Relaxed structures from a DFT study of an O vacancy near the interface of SiO2 on Si(111)

They can include metastable forms and reference structures, such as a clean host or a free molecule. Learned potentials proposed many of the starting structures, and made any amorphous part.

A periodic cell (H6O84Si182, charge +1, net moment 1 μB), relaxed in HSE06:
272
Lattice="11.5491 0 0 0 13.3358 0 -0.2515 0.7446 30.4363" pbc="T T T"
Si 9.572 3.658 0.569
Si 7.6 0.258 0.672
Si 11.454 0.307 0.7
Si 3.775 6.959 0.745
Si 1.857 10.3 0.738
Si 9.597 10.284 0.698
Si 5.609 10.361 0.719
Si 3.786 0.422 0.788
Si 1.964 3.484 0.763
Si 5.681 3.619 0.84
Si 0.034 6.929 0.757
Si 7.616 6.872 0.819
Si 7.593 9.184 1.349
Si 7.664 2.507 1.414
Si 1.858 12.545 1.444
Si 11.47 2.528 1.456
Si 1.907 5.75 1.491
Si 9.609 5.835 1.486
Si 3.754 9.176 1.537
Si 11.499 9.163 1.513
Si 9.538 12.507 1.466
Si 5.673 12.554 1.521
Si 5.67 5.837 1.585
Si 3.825 2.524 1.769
Si 7.649 2.494 3.799
Si 11.47 2.507 3.829
Si 9.58 5.82 3.842
Si 7.614 9.169 3.753
Si 1.847 12.514 3.816
Si 9.542 12.5 3.824
Si 1.875 5.791 3.854
Si 5.688 5.837 3.917
Si 3.77 9.165 3.878
Si 11.476 9.156 3.857
Si 5.686 12.515 3.87
Si 3.79 2.501 4.055
Si 9.552 1.382 4.617
Si 7.639 4.713 4.609
Si 11.486 4.711 4.646
Si 1.847 8.027 4.622
Si 5.709 8.072 4.635
Si 9.529 8.055 4.599
Si 3.756 11.396 4.639
Si 7.617 11.376 4.597
Si 11.471 11.391 4.606
Si 1.822 1.376 4.666
Si 5.743 1.382 4.679
Si 3.778 4.734 4.73
Si 1.824 1.363 7.019
Si 5.72 1.365 7.02
Si 9.544 1.373 6.977
Si 7.632 4.71 6.965
Si 11.477 4.706 6.996
Si 1.845 8.03 6.972
Si 9.534 8.043 6.968
Si 5.704 8.057 6.99
Si 3.759 11.382 6.996
Si 7.621 11.365 6.96
Si 11.463 11.379 6.963
Si 3.773 4.717 7.055
Si 1.825 10.253 7.747
Si 7.633 0.24 7.77
Si 11.446 0.248 7.787
Si 3.768 0.266 7.787
Si 1.839 3.589 7.792
Si 5.716 3.596 7.766
Si 9.543 3.596 7.756
Si 3.772 6.945 7.777
Si 7.615 6.928 7.769
Si 11.464 6.933 7.758
Si 5.693 10.275 7.769
Si 9.543 10.263 7.758
Si 1.837 3.58 10.139
Si 5.718 3.584 10.108
Si 9.538 3.592 10.105
Si -0.077 6.925 10.115
Si 3.766 6.924 10.119
Si 7.609 6.92 10.131
Si 1.814 10.237 10.098
Si 5.691 10.263 10.125
Si 9.542 10.258 10.122
Si 7.618 13.568 10.119
Si 11.437 13.573 10.142
Si 3.76 0.255 10.151
Si 3.788 2.5 10.894
Si 7.631 2.451 10.886
Si 11.442 2.47 10.89
Si 1.846 5.804 10.907
Si 5.675 5.794 10.903
Si 9.547 5.819 10.885
Si 3.749 9.149 10.868
Si 7.619 9.149 10.9
Si 11.445 9.132 10.933
Si 1.818 12.449 10.884
Si 5.689 12.477 10.929
Si 9.513 12.466 10.954
Si 7.641 2.436 13.233
Si -0.109 2.46 13.232
Si 3.803 2.514 13.241
Si 9.56 5.817 13.231
Si 3.737 9.137 13.204
Si 1.801 12.424 13.23
Si 1.853 5.792 13.265
Si 5.662 5.773 13.259
Si 7.62 9.139 13.255
Si 11.427 9.116 13.307
Si 5.68 12.471 13.292
Si 9.482 12.466 13.324
Si 1.864 1.351 13.837
Si 7.638 4.673 13.915
Si 5.67 8.023 13.919
Si 5.702 1.377 14.044
Si -0.081 4.679 14.013
Si 1.839 8.013 14.03
Si 3.74 11.338 14.011
Si 9.542 1.359 14.124
Si 9.493 8.001 14.125
Si 7.564 11.323 14.143
Si 11.397 11.346 14.07
Si 3.743 4.702 14.173
Si 1.899 1.315 16.117
Si 7.657 4.632 16.224
Si 5.661 8.011 16.231
Si 5.702 1.371 16.399
Si -0.058 4.677 16.358
Si 1.845 8.01 16.379
Si 3.696 11.32 16.354
Si 11.322 11.329 16.432
Si 9.563 1.364 16.523
Si 9.46 7.935 16.524
Si 7.507 11.281 16.544
Si 3.733 4.695 16.616
Si 3.765 13.554 17.031
Si 1.768 3.417 17.147
Si 5.769 3.616 17.146
Si 7.438 6.777 17.104
Si 1.724 10.246 17.076
Si 0.039 13.587 17.052
Si 9.57 3.645 17.217
Si -0.066 6.89 17.156
Si 5.517 10.126 17.23
Si 7.584 13.552 17.189
Si 3.815 7.017 17.258
Si 9.423 10.146 17.335
H 3.704 13.569 18.509
O 0.534 13.743 18.628
O 1.453 2.97 18.726
O 6.936 6.476 18.682
O 1.613 10.273 18.712
O 6.12 3.877 18.761
O 7.412 13.566 18.829
O 9.65 3.891 18.86
O 4.092 7.426 18.868
O 5.231 9.825 18.861
O 9.381 9.992 19.001
Si 1.16 1.593 19.527
Si 0.152 6.782 19.481
Si 6.574 5.18 19.595
Si 4.479 8.718 19.784
H 1.192 5.805 19.877
O 10.242 6.238 20.044
O 0.58 8.244 20.096
Si 1.577 9.529 20.128
O 2.519 1.104 20.246
Si 9.496 4.797 20.194
Si 8.01 13.157 20.249
O 9.542 13.632 20.347
O 7.902 4.941 20.486
O 3.113 9.176 20.501
Si 8.831 10.254 20.49
O 7.862 11.552 20.485
O 5.334 5.482 20.623
O 0.093 1.812 20.714
O 5.462 8.459 21.099
O 8.004 8.95 21.078
O 1.075 10.596 21.216
O 7.274 0.625 21.411
Si 10.616 0.799 21.439
O 4.77 1.265 21.467
O 10.09 4.101 21.501
O 10.028 10.512 21.522
Si 3.188 1.431 21.662
Si 6.807 8.355 21.945
O 11.328 12.796 21.976
O 2.88 2.955 22.143
Si -0.156 11.188 22.052
Si 5.224 5.659 22.203
Si 6.015 0.8 22.362
O 6.624 6.637 22.477
O 10.026 1.73 22.642
O 1.414 6.872 22.623
Si 10.478 3.29 22.823
O 3.969 6.479 22.78
O 2.635 13.775 22.821
O 5.526 4.328 23.016
H 0.7 7.397 22.985
O 0.494 3.387 23.09
O 5.664 12.742 23.07
O 6.367 1.897 23.48
Si 2.035 3.368 23.471
Si 2.562 6.352 23.631
O 7.148 8.562 23.567
O 0.039 10.769 23.58
O 2.479 4.799 24.005
Si 6.146 11.491 23.961
O 9.82 3.998 24.112
Si 7.089 7.004 24.105
Si 6.043 3.302 24.158
Si 2.278 0.7 24.387
O 8.437 6.241 24.508
O 2.337 2.292 24.632
O 0.777 13.569 24.673
O 7.368 3.887 24.841
O 4.881 11.065 24.87
O 7.383 11.898 24.933
H 9.891 13.074 24.91
Si 8.737 4.694 25.049
O 5.849 6.559 25.019
Si 0.769 10.567 24.991
O 2.346 10.888 24.967
O 2.411 7.106 25.056
O 4.942 3.133 25.315
O 0.646 9.001 25.31
O 3.357 13.266 25.31
Si 3.581 11.69 25.603
Si 11.146 13.046 25.655
Si 1.513 7.923 26.132
O 0.055 11.534 26.065
Si 7.599 12.06 26.531
O 9.179 4.707 26.595
Si 5.792 6.303 26.656
Si 5.085 3.347 26.917
O 8.988 11.34 26.938
O 7.633 13.619 26.908
O 0.379 7.136 26.996
O 11.02 13.968 26.958
O 5.88 4.76 27.08
O 7.102 7.122 27.077
O 2.514 8.601 27.203
O 3.788 11.513 27.198
O 4.431 6.864 27.251
O 6.401 11.358 27.323
O 5.901 2.136 27.574
O 3.656 3.413 27.629
O 8.432 2.554 27.844
O 10.941 3.152 27.78
O 10.667 9.392 27.8
O 1.603 1.831 27.916
Si 9.461 3.773 27.906
Si 7.298 1.444 27.97
Si 0.009 1.679 28.046
Si 3.818 8.133 28.033
O 4.933 9.29 27.998
Si 5.043 10.899 28.026
O 9.491 7.086 28.08
Si 10.936 7.808 28.097
Si 9.36 10.303 28.117
Si 8.002 7.675 28.284
O 8.107 9.28 28.257
Si 2.71 2.691 28.717
O 9.304 4.505 29.34
O 7.247 0.86 29.464
O 11.131 1.112 29.491
O 3.457 7.719 29.532
O 9.518 11.117 29.49
O 3.534 1.627 29.627
O 1.989 3.853 29.6
O 7.274 7.245 29.639
O 0.017 7.638 29.558
O 5.062 11.377 29.551
H 1.615 10.994 29.683
H 5.273 4.371 29.795

A periodic cell (H6O84Si182), relaxed in HSE06:
272
Lattice="11.5491 0 0 0 13.3358 0 -0.2515 0.7446 30.4363" pbc="T T T"
Si 9.524 3.59 0.548
Si 7.587 0.186 0.622
Si 5.601 10.325 0.629
Si 9.59 10.26 0.644
Si 11.449 0.28 0.703
Si 0.011 6.883 0.723
Si 3.736 6.919 0.742
Si 1.842 10.276 0.724
Si 3.767 0.387 0.805
Si 1.941 3.451 0.772
Si 5.661 3.592 0.839
Si 7.608 6.839 0.831
Si 7.586 9.163 1.315
Si 7.63 2.443 1.395
Si 11.443 2.502 1.456
Si 1.878 5.717 1.5
Si 9.595 5.782 1.471
Si 11.482 9.127 1.476
Si 3.751 9.152 1.494
Si 1.843 12.512 1.462
Si 5.66 12.503 1.489
Si 9.532 12.472 1.45
Si 5.65 5.814 1.581
Si 3.808 2.497 1.775
Si 7.611 9.162 3.727
Si 7.635 2.467 3.785
Si 11.458 2.497 3.829
Si 9.575 5.798 3.83
Si 11.468 9.142 3.829
Si 3.772 9.158 3.846
Si 1.84 12.499 3.828
Si 5.682 12.492 3.848
Si 9.538 12.485 3.813
Si 1.86 5.781 3.859
Si 5.677 5.827 3.911
Si 3.782 2.491 4.06
Si 9.543 1.369 4.615
Si 7.631 4.696 4.595
Si 1.845 8.026 4.606
Si 9.524 8.042 4.58
Si 5.708 8.067 4.622
Si 3.755 11.383 4.636
Si 7.614 11.364 4.592
Si 11.462 11.374 4.604
Si 1.812 1.368 4.669
Si 5.734 1.362 4.673
Si 3.77 4.728 4.73
Si 11.477 4.7 4.654
Si 1.823 1.372 7.023
Si 5.72 1.369 7.018
Si 9.544 1.379 6.977
Si 7.633 4.716 6.957
Si 11.477 4.716 7
Si 1.85 8.043 6.962
Si 9.537 8.05 6.957
Si 5.708 8.067 6.981
Si 3.764 11.387 6.997
Si 7.625 11.371 6.96
Si 11.462 11.381 6.965
Si 3.774 4.728 7.054
Si 7.635 0.248 7.774
Si 3.769 0.275 7.791
Si 11.447 0.255 7.792
Si 1.842 3.603 7.794
Si 5.718 3.607 7.764
Si 9.544 3.607 7.757
Si 7.619 6.938 7.768
Si 11.47 6.949 7.757
Si 3.778 6.96 7.777
Si 1.829 10.263 7.755
Si 5.698 10.283 7.775
Si 9.545 10.268 7.766
Si 7.627 0.259 10.125
Si 11.446 0.264 10.149
Si 1.849 3.616 10.139
Si 5.727 3.617 10.109
Si 9.549 3.624 10.106
Si -0.062 6.958 10.12
Si 3.78 6.955 10.124
Si 7.622 6.952 10.136
Si 1.826 10.263 10.111
Si 5.702 10.288 10.133
Si 9.552 10.28 10.136
Si 3.768 0.285 10.159
Si 3.797 2.537 10.897
Si 7.643 2.486 10.883
Si 11.457 2.504 10.887
Si 1.862 5.841 10.919
Si 5.69 5.829 10.918
Si 9.563 5.854 10.893
Si 3.763 9.178 10.887
Si 7.629 9.18 10.925
Si 1.829 12.478 10.899
Si 5.698 12.504 10.935
Si -0.09 9.161 10.959
Si 9.522 12.493 10.964
Si -0.081 2.517 13.228
Si 7.66 2.491 13.227
Si 3.816 2.575 13.244
Si 9.584 5.871 13.244
Si 3.76 9.182 13.228
Si 1.817 12.468 13.248
Si 1.88 5.848 13.283
Si 5.687 5.828 13.28
Si -0.099 9.16 13.342
Si 7.636 9.192 13.289
Si 5.692 12.516 13.298
Si 9.496 12.512 13.335
Si 1.884 1.401 13.844
Si 7.666 4.725 13.93
Si 5.716 1.432 14.019
Si -0.053 4.734 14.029
Si 5.69 8.075 13.97
Si 3.758 11.385 14.038
Si 9.57 1.418 14.102
Si 1.871 8.063 14.076
Si 11.411 11.397 14.095
Si 3.77 4.763 14.202
Si 9.51 8.052 14.161
Si 7.575 11.386 14.176
Si 1.93 1.387 16.126
Si 7.7 4.697 16.241
Si 5.697 8.088 16.293
Si 5.718 1.449 16.36
Si -0.012 4.755 16.376
Si 1.896 8.077 16.437
Si 3.719 11.377 16.386
Si 9.607 1.452 16.485
Si 11.332 11.396 16.461
Si 9.478 8.002 16.567
Si 7.515 11.382 16.587
Si 3.781 4.787 16.656
Si 3.8 13.622 17.023
Si 1.737 10.318 17.108
Si 0.061 13.665 17.054
Si 1.824 3.494 17.16
Si 5.81 3.678 17.151
Si 9.623 3.717 17.233
Si 7.46 6.825 17.16
Si -0.033 6.97 17.183
Si 7.619 13.687 17.158
Si 5.543 10.204 17.302
Si 3.876 7.111 17.376
Si 9.415 10.224 17.37
H 3.759 13.662 18.501
O 0.517 0.515 18.634
O 1.54 3.032 18.735
O 6.943 6.485 18.71
O 1.604 10.357 18.737
O 7.479 0.57 18.781
O 6.18 3.891 18.752
O 9.748 3.938 18.872
O 5.269 9.923 18.927
O 4.191 7.525 18.972
O 9.312 10.076 19.023
Si 1.204 1.665 19.539
Si 0.181 6.86 19.51
Si 6.597 5.186 19.641
H 1.236 5.891 19.88
Si 4.554 8.828 19.921
O 10.275 6.298 20.048
O 0.597 8.325 20.127
O 2.54 1.081 20.227
Si 9.549 4.846 20.212
Si 1.595 9.613 20.16
Si 8.056 13.451 20.199
O 9.608 0.5 20.328
O 7.883 11.854 20.339
O 7.958 4.926 20.466
O 3.123 9.267 20.523
Si 8.793 10.525 20.49
O 0.174 1.94 20.745
O 5.342 5.387 20.651
O 1.108 10.691 21.244
O 5.477 8.703 21.274
O 7.902 9.446 21.285
O 7.303 0.898 21.368
O 10.055 10.8 21.429
Si 10.678 0.931 21.45
O 4.756 1.222 21.506
O 10.172 4.186 21.527
Si 3.174 1.389 21.669
Si -0.121 11.33 22.046
O -0.136 12.941 21.986
O 2.779 2.892 22.137
Si 6.043 0.752 22.34
Si 5.231 5.452 22.262
Si 6.623 9.334 22.291
O 1.42 6.716 22.589
O 10.039 1.813 22.654
O 6.638 6.104 22.681
O 3.97 6.349 22.766
O 5.874 12.556 22.78
O 2.626 13.704 22.806
Si 10.478 3.37 22.87
O 5.241 3.989 22.957
H 0.635 7.124 22.955
O 0.477 3.422 23.222
Si 2.034 3.326 23.515
O 6.275 1.68 23.63
Si 2.584 6.258 23.619
O 7.031 8.399 23.59
O -0.01 10.833 23.566
Si 6.165 11.263 23.698
O 9.768 4.047 24.135
O 2.515 4.727 24.09
Si 6.982 6.85 24.051
Si 5.941 3.163 24.152
Si 2.299 0.632 24.376
O 2.364 2.216 24.638
O 4.853 10.995 24.619
O 7.282 3.845 24.712
O 8.357 6.24 24.667
O 0.799 13.519 24.7
O 7.357 11.646 24.774
Si 0.75 10.54 24.949
O 2.329 10.834 24.872
H 9.907 13.039 24.92
O 2.379 7.075 25.01
Si 8.621 4.672 25.052
O 5.759 6.499 25.077
O 0.616 8.975 25.267
O 3.399 13.183 25.258
O 4.92 3.041 25.389
Si 3.615 11.591 25.464
Si 11.162 12.997 25.667
Si 1.476 7.881 26.08
O 0.07 11.484 26.072
Si 7.541 11.879 26.373
O 9.027 4.56 26.612
Si 5.747 6.24 26.678
O 7.481 13.436 26.81
O 0.337 7.095 26.946
O 8.951 11.236 26.858
Si 5.111 3.29 26.966
O 11.029 13.909 26.979
O 5.91 4.697 27.122
O 7.014 7.102 27.139
O 3.823 11.362 27.056
O 2.476 8.528 27.176
O 6.387 11.11 27.17
O 4.363 6.73 27.316
O 5.927 2.074 27.626
O 3.689 3.382 27.697
O 8.502 2.297 27.792
O 10.921 3.113 27.775
O 10.639 9.337 27.786
Si 7.287 1.268 27.913
O 1.602 1.82 27.9
Si 9.395 3.627 27.881
Si 5.039 10.765 27.945
Si 0.01 1.649 28.04
Si 3.747 8.024 28.037
O 9.457 7.021 28.058
Si 10.9 7.749 28.06
O 4.874 9.168 28.054
Si 9.332 10.253 28.082
Si 7.973 7.62 28.294
O 8.098 9.226 28.313
Si 2.699 2.66 28.731
O 9.195 4.348 29.323
O 9.507 11.113 29.436
O 5.099 11.339 29.449
O 7.258 14.033 29.423
O 11.157 1.09 29.498
O -0.013 7.571 29.527
O 3.341 7.647 29.54
O 3.494 1.578 29.647
O 1.964 3.815 29.615
O 7.285 7.179 29.67
H 1.601 11.005 29.668
H 5.243 4.352 29.798
